First-principles data

| formula | symmetry | method | result |
|---|---|---|---|
| V2MoPt | P4/mmm | r²SCAN | absolute value of the spin moment μ$_{S}$ at the V site (SOC included) 1.06 μ_B; absolute value of the spin moment μ$_{S}$ at the Mo site (SOC included) 0.62 μ_B; absolute value of the spin moment μ$_{S}$ at the Pt site (SOC included) 0.14 μ_B; net spin magnetisation including spin-orbit coupling 1.75 μB per formula unit |
| CrGeIrO$_{6}$ | P4$_{2}$nm | r²SCAN+U | absolute value of the spin moment μ$_{S}$ at the Cr site (SOC included) 2.26 μ_B; absolute value of the spin moment μ$_{S}$ at the Ir site (SOC included) 0.63 μ_B; net spin magnetisation including spin-orbit coupling 1.16 μB per formula unit |
| UNpMnFe | F$\bar{4}$3m | r²SCAN | absolute value of the spin moment μ$_{S}$ at the U site (SOC included) 1.53 μ_B; absolute value of the spin moment μ$_{S}$ at the Np site (SOC included) 2.99 μ_B; absolute value of the spin moment μ$_{S}$ at the Mn site (SOC included) 3.09 μ_B; absolute value of the spin moment μ$_{S}$ at the Fe site (SOC included) 2.49 μ_B |
| Ca2MnIr3Ge4 | P-4m2 | r²SCAN | absolute value of the spin moment μ$_{S}$ at the Mn site (SOC included) 3.60 μ_B |